DFT results

When Hf-site Sc (Sc_Hf) in monoclinic hafnium dioxide (net spin 1 μB at charge 0 and 0 μB at charge -1) is calculated with HISS (remark: the same atoms are lower as another defect; the host also self-traps holes; from an extrapolated curve; such barriers missed their lab check, and real ones can be far lower), the classical hole-capture energy barrier from the crossing of the configuration-coordinate curves, initial charge -1 is 0.01 eV and the ΔEb for h⁺ capture (Marcus), initial charge state -1 is 0.02 eV.
We ran r2SCAN on a Mg–H defect pair (Mg_Al–H_i) in 2H-aluminum nitride (charge 0) and found that its net Bader charge of one nitrogen atom located 0.5 Å from the centre of the defect is -2.09 e, its avg. Bader charge (3 Al sites, 2.1 Å from defect center) is 2.40 e, its net Bader charge of one nitrogen atom located 2.9 Å from the centre of the defect is -2.37 e, its avg. Bader charge (2 N sites, 3.0 Å from defect center) is -2.37 e, its avg. Bader charge (2 N sites, 3.2 Å from defect center) is -2.40 e and its net Bader charge of one nitrogen atom located 3.3 Å from the centre of the defect is -2.39 e.
When the gas-phase dissociative ionization e⁻ + TiCl3(SMe) → TiCl3 + SMe⁺ + 2 e⁻ is calculated with B2GP-PLYP-D3(BJ)//ωB97X-D3(BJ) (remark: not checked against measurements), the 0 K thermochemical threshold energy is 12.08 eV.
When the reaction HBr(g) → Br(surface) + 1/2 H2(g) on Br/Ir(111) with 11.8 Br atoms nm⁻² adsorbed on the originally clean surface (0.76 nm² cell) is calculated with RPBE//r2SCAN+rVV10 (remark: r2SCAN+rVV10 missed its lab check; a rebuilt layer, which a real surface needn't reach), the coverage-averaged reaction energy, 0 → this coverage is -0.11 eV.
When a neutral K atom interacting with a neutral Mn atom in vacuum (lowest electronic state found, positive if the Mn end is positive) is calculated with scalar-relativistic r2SCAN, the net electric dipole at a pair distance of 3 Å is -1.81 D and the net electric dipole at a pair distance of 3.25 Å is -2.44 D.
We ran r2SCAN+rVV10 on polar orthorhombic (Pca21) Hf0.5Zr0.5O2 with Nd on 18.8% of the cation sites and compensating vacancies on 4.69% of the O sites (stress-free, one quasi-random Hf13Zr13Nd6O61 cell) (remark: the polar phase is strongly distorted) and found that its mean Born dynamical charge of Nd is 4.12 e, its mean Born dynamical charge of Hf is 5.20 e, its mean Born dynamical charge of Zr is 5.29 e and its mean Born dynamical charge of O is -2.64 e.
When the first transition state in the aqueous cleavage of the Si-N bond of Si(NH2)2-NH in the ring Si(NH2)2NH(SiH2NH) (a cluster model of silicon nitride) by HF (3 further explicit waters, etchant at 1 mol/L, associative path; at this point: Si-F forms) is calculated with ωB97M-V/SMD//B3LYP-D4, the bond order (Wiberg) of the Si–N linkage to the departing fragment is 0.78, the IAO net charge q(Si) of the central atom is 1.75 e, the q_IAO(leaving N) is -1.20 e and the Wiberg index of the developing Si···F bond is 0.08.
When the perovskite modification of SrZrO3 (stress-free, space group Pnma, pseudocubic axes a ≤ b ≤ c) is calculated with r2SCAN+rVV10 (remark: not checked against measurements), the average bond angle at the anions bridging octahedra is 155.6 degrees and the largest deviation of α, β or γ from 90° is 0.4 degrees.
We ran r2SCAN on a Ga atom (bonded to 4 O; 3.14 Å from the defect) at interstitial H (charge +1; as a hydroxyl; nearest metals Ga at 2.4 Å, Zn at 2.4 Å, Ga at 2.6 Å, In at 2.9 Å and Ga at 3.1 Å) in a-InGaZnO (In:Ga:Zn = 1:3:6) (remark: not checked against measurements; a learned potential made the glass; without the cell's charged background, about 0.2 eV higher per unit of positive charge; with the core hole its sign may differ) and found that its Ga 1s BE shift (initial state only) vs. mean Ga BE of the defect-free film is 0.07 eV and its defect-induced initial-state shift in the Ga 1s binding energy of the same atom is 0.04 eV.
We ran r2SCAN+rVV10 on a regular Si-Si bond near the nitrided SiO2/Si(001) interface (1.2 Å into the Si from interface 1, total charge 0, reaction: Si-Si + H2O → Si-OH + H-Si) (remark: one path at one site in one model; not checked against measurements) and found that its forward energy barrier is 2.02 eV, its reverse barrier is 1.45 eV and its EFS − EIS is 0.58 eV.
We ran PBEsol on rescaled r2SCAN geometries on a suspended 0.6 nm diameter [110]-oriented nanowire of molybdenum (space group Im-3m, #229) (8 atoms per repeat) (remark: this method missed its lab check on elements' work functions) and found that its work function is 4.03 eV.
When an O dangling bond (backed by three Hf) near the interface of amorphous HfO2 on monolayer WS2 (1.5 Å into the amorphous HfO2 from interface 2) is calculated with TASK (remark: one site in one model; one charge is only metastable; the defect moves or rebonds away from this site; the same calculation in HSE06 missed its lab check), the energy separation from the monolayer WS2 VBM up to the (+1/0) transition level is -0.01 eV and the energy separation from the monolayer WS2 VBM up to the (+1/-1) transition level is -0.12 eV.
We ran r2SCAN+rVV10//rev-vdW-DF2 on the sublimation 1/2 Ga2(tBu)4(C2H6NO)2(s) → GaC10H24NO(g) (C2H6NO has SMILES CN(C)[O-]) (molecular crystal, space group P-1, 2 formula units per primitive cell) (remark: the same calculation in rev-vdW-DF2 missed its lab check on differences between like compounds) and found that its E_sub (no ZPE or thermal corrections) is 151.3 kJ/mol and its latent heat of sublimation at 298 K, estimated by subtracting 2RT from the static energy is 146.3 kJ/mol.
We ran ωB97M-V/SMD//B3LYP-D4 with 12 explicit outer waters on the aqueous species Co(H2NSO3)(H2O)5⁺ (octahedral, quartet, ligand bound by 1 amide N; ligand, in any protonation state: sulfamate) and found that its net intrinsic atomic orbital charge of the outer-sphere water molecules is 0.41 e.
When polar orthorhombic (Pca21) Hf0.5Zr0.5O2 with Ti on 6.25% of the cation sites (stress-free, one quasi-random Hf15Zr15Ti2O64 cell, uniform polarization reversal through the tetragonal structure) is calculated with HSE06 on r2SCAN+rVV10 geometries (remark: not checked against measurements), the ferroelectric switching energy barrier is 50.6 meV per formula unit.
We ran optB88-vdW//rev-vdW-DF2 on SiFI2* → SiI2* + F* on Co/Si-terminated CoSi(100) (remark: the same calculation in rev-vdW-DF2 missed its lab check) and found that its transition-state energy relative to the adsorbed reactant is 1.70 eV.
We ran r2SCAN on a Zn atom (neighbours O at 1.93, 1.95, 1.98 and 2.03 Å; H at 1.80 Å; nearest metal Ga at 2.74 Å; 1.8 Å from the defect) at interstitial H (charge 0; as H on metal; nearest metals Zn at 1.8 Å, Ga at 2.5 Å, Ga at 2.6 Å, Ga at 2.8 Å and Zn at 2.9 Å) in amorphous InGaZnO4 (remark: a learned potential made the glass; the structure isn't a minimum in HSE06; this form is never the stable one in HSE06) and found that its integrated s spin density within the atom's PAW sphere is -0.010 electrons, its α minus β p-electron population in the atom's PAW sphere is 0.002 electrons and its nd↑ − nd↓ in the atom's PAW sphere is 0.068 electrons.
When C-site B (B_C) in zinc-blende silicon carbide (in its lowest form at each charge) is calculated with DD-r2SCAN (remark: the spin is unsure; not checked against measurements), the charge-state transition level (+/0) referenced to the VBM is 0.32 eV, the shift per unit pressure of the (+1/0) defect level measured from the valence band edge, ET − EV is 1 meV/GPa and the pressure coefficient of the energy separation from the (+1/0) level up to the CBM is -3 meV/GPa.
When Cr at an interstitial site (Cr_i) in sphalerite zinc telluride (with the pure elements as reservoirs) is calculated with rev-vdW-DF2 with HSE06 band edges (remark: a lower state may be missing; not checked against measurements), the defect formation energy E^f for a mid-gap Fermi level is 2.35 eV and the thermodynamically stable charge state at EF = E_VBM + Eg/2 is 1 e.
We ran ωB97M-V//ωB97X-D3(BJ) on gaseous Co(NMe2)2 (name: bis(dimethylamido)cobalt) (remark: not checked against measurements; spin-contaminated) and found that its ionisation energy (vertical) is 7.00 eV.
When the gas-phase DEA pathway of WCl2(NH2) with WCl2⁻ as the ionic fragment and NH2 as the neutral fragment is calculated with ωB97M-V//ωB97X-D3(BJ) (remark: not checked against measurements; a ground state's spin is unsure), the 0 K thermochemical threshold energy is 2.14 eV.
We ran ωB97M-V//ωB97X-D3(BJ) on the gas-phase dissociative electron attachment e⁻ + BiMe3 → BiMe2⁻ + CH3 (remark: not checked against measurements) and found that its 0 K thermochemical threshold energy is 1.28 eV.
When dissolved W in Ti2N (space group P42/mnm) (rich limits set by the pure elements or spontaneous vacancies, ignoring other compounds) is calculated with optB86b-vdW on r2SCAN geometries (remark: not checked against measurements), the equilibrium interstitial diffusion activation energy Q in the Ti-rich limit, measured from its lowest-energy site is 5.20 eV and the equilibrium interstitial diffusion activation energy Q in the N-rich limit, measured from its lowest-energy site is 7.38 eV.
When the gas-phase dissociative electron attachment e⁻ + MgCl(OSiMe3) → Mg(OSiMe3) + Cl⁻ is calculated with ωB97M-V//ωB97X-D3(BJ) (remark: not checked against measurements), the 0 K thermochemical threshold energy is 1.28 eV.
When a neutral Tc atom interacting with a neutral Te atom in vacuum (lowest electronic state found, relative to the separate atoms) is calculated with scalar-relativistic r2SCAN (remark: not checked against measurements), the pair interaction energy at an interatomic distance of 0.8 Å is 628.9 eV, the pair interaction energy at an interatomic distance of 0.9 Å is 396.5 eV and the pair interaction energy at an interatomic distance of 1 Å is 258.2 eV.
When the reaction Ir(acac)2* → Ir(acac)* + acac* on Si-terminated IrSi(011) (axes b < a < c) (acac: acetylacetonate) is calculated with RPBE//rev-vdW-DF2 (remark: this method puts whole depositions too far uphill), the reaction energy relative to isolated adsorbed species, without coadsorbate interactions is -0.07 eV.
When an O atom (bonded to 4 In; 3.28 Å from the defect) at an O vacancy holding one H (charge -1; as H on metal; the missing O was bonded to 3 In; nearest metals In at 1.8 Å, In at 2.0 Å, In at 2.5 Å, Zn at 2.6 Å and In at 3.6 Å) in a-InGaZnO (In:Ga:Zn = 3:1:1) is calculated with r2SCAN (remark: not checked against measurements; a learned potential made the glass; metals trap two of the electrons, and in HSE06 such forms are almost never as stable as charge +1; without the cell's charged background, about 0.2 eV higher per unit of positive charge; with the core hole its sign may differ), the O 1s BE shift (initial state only) vs. mean O BE of the defect-free film is 0.22 eV and the defect-induced initial-state shift in the O 1s binding energy of the same atom is -0.03 eV.
When TiPdSi (space group Pnma, #62) (r2SCAN structure, axes b < a < c) is calculated with HSE06 + Boltzmann transport with a constant mean free path (remark: the same calculation in r2SCAN missed its lab check; a component's sign depends on the scattering that is assumed), the normal Hall coefficient at 295 K (low field along a, negative for n-type conduction) is 43.9 ×10⁻¹⁰ m³/C, the low-field Hall coefficient R0 for H ∥ b at T = 295 K is 134 ×10⁻¹⁰ m³/C, the ordinary part of the weak-field Hall coefficient at 295 K for H//c (RH < 0 if electron-like) is 40.8 ×10⁻¹⁰ m³/C and the ordinary ⟨RH⟩ (295 K, B → 0, orientation average) is 73.0 ×10⁻¹⁰ m³/C.
When rutile-structured TiO2 with La-for-Ti and Cl-for-O substitutions (2 and 2, respectively, per 8-f.u. supercell) (lowest arrangement found, stress-free, space group P1, the ideal rutile cell's axes a ≤ b, single domain at 0 K and fixed strain) is calculated with PBEsol (remark: the same calculation in r2SCAN+rVV10 missed its lab check; the rutile cell is probably only metastable; the rutile cell is partly reconstructed; undoped rutile TiO2 comes out much too soft), the a-axis relative permittivity between −1 and +1 MV/cm is 29.5, the P(1 MV/cm) − P(0) along a in the stiffer sense is 2.52 μC/cm², the volumetric energy density on charging to 1 MV cm⁻¹ in the dielectrically stiffer sense along a is 1.25 J/cm³, the dielectric polarisation induced along a by a 1 MV cm⁻¹ field in the higher-permittivity sense is 2.53 μC/cm² and the energy-storage density W at E = 1 MV/cm (E ∥ a, softer sense) is 1.26 J/cm³.
When the first transition state in the aqueous cleavage of the Si-N bond of Si(NHSiH3)2F-NHSiH3 (a cluster model of silicon nitride) by water (helped by F⁻) (3 further explicit waters, etchant at 1 mol/L, associative path; at this point: Si-O forms and H transfer) is calculated with ωB97M-V/SMD//B3LYP-D4, the bond order (Wiberg) of the Si–N linkage to the departing fragment is 0.78, the IAO net charge q(Si) of the central atom is 1.82 e, the q_IAO(leaving N) is -1.19 e and the Wiberg index of the developing Si···O bond is 0.12.
When a Cl atom (in Cl4Ta; bonded to Ta, and to Ti of the surface; Cl-Ta 2.53 Å, Cl-surface Ti 2.90 Å) of reacted TaCl5 (split into Cl4Ta (on Si and Ti) and Cl (on Ti)) on bare C54-TiSi2(001) (coverage 0.64 per nm²) is calculated with PBEsol ΔSCF on r2SCAN+rVV10 geometries (remark: its lab check passed, but had no case like this; the thin slab distorts; the surface is metastable, as it has a lower form; other products may be lower), the Cl 2p3/2 core-electron binding energy (CEBE) from EF on a scale anchored to one measured line is 198.88 eV.
When perovskite SrHfO3 with 1 Hf vacancy and 2 O vacancies in 8 formula units (lowest arrangement found, stress-free, space group P1) is calculated with r2SCAN+rVV10 (remark: not checked against measurements), the normalized projection of the VBM onto O atoms is 0.93, the normalized projection of the VBM onto Hf atoms is 0.05, the proportion of the conduction band edge derived from hafnium states is 0.41, the proportion of the conduction band edge derived from strontium states is 0.33 and the proportion of the conduction band edge derived from oxygen states is 0.26.